- Ga-doped wurtzite Al$_{0.83}$Sc$_{0.17}$N with Ga on 33.3% of cation sites, σ = 0, monodomain, single SQS configuration, Al$_{24}$Ga$_{16}$Sc$_{8}$N$_{48}$: GGA-PBEsol (remark: the same calculation in r2SCAN+rVV10 missed its lab check) d$_{33}$ 8.5 pm/V, d$_{31}$ -3.5 pm/V, d$_{15}$ -3.5 pm/V, effective d33,f of a film clamped by its substrate, along c 5.59 pm/V
- polar orthorhombic (Pca21) HfO2 with Si on 6.25% of the cation sites, stress-free, one quasi-random Hf30Si2O64 cell, single domain, axis 1 the long one and 3 along the polarization as counted from fluorite: HSE (remark: not checked against measurements; uncertain, as one strain is very soft) d$_{33}$ -6.2 pm/V, d$_{31}$ -17.3 pm/V, d$_{32}$ 1.8 pm/V, d$_{15}$ -44.4 pm/V, d$_{24}$ 5.0 pm/V